First-principles data

[B2GP-PLYP-D3(BJ)//ωB97X-D3(BJ)] gas-phase dissociation GaMe(OH)2 → GaMe(OH) + OH (remark: not checked against measurements): BDE at 0 K = 4.49 eV
[PBE0-D3(BJ)//ωB97X-D3(BJ)] gas-phase dissociation AuMe(CO) → AuMe + CO (remark: not checked against measurements): BDE at 0 K = 1.58 eV
[ωB97M-V//ωB97X-D3(BJ)] gas-phase dissociation PMe2Ph → PMe2 + Ph (remark: not checked against measurements): BDE at 0 K = 3.61 eV
[CCSD(T)//ωB97X-D3(BJ)] reaction SrH(g) → Sr(g) + H(g) (remark: not checked against measurements): BDE at 0 K = 1.63 eV
[r2SCAN-D4//ωB97X-D3(BJ)] gas-phase bond fission of SnCl₂(AsH₃) yielding SnCl(AsH₃) + Cl (remark: not checked against measurements): BDE at 0 K = 3.97 eV
[r2SCAN-D4//ωB97X-D3(BJ)] gas-phase dissociation Hf(NEt2)3 → Hf(NEt2)2 + NEt2 (remark: not checked against measurements): BDE at 0 K = 4.12 eV
[PBE0-D3(BJ)//ωB97X-D3(BJ)] gas-phase dissociation SnMe3(CH2SiMe3) → SnMe2(CH2SiMe3) + CH3 (remark: not checked against measurements): BDE at 0 K = 2.87 eV
[r2SCAN-D4//ωB97X-D3(BJ)] gas-phase bond fission of SiH(OH)₂ yielding Si(OH)₂ + H (remark: not checked against measurements): BDE at 0 K = 1.95 eV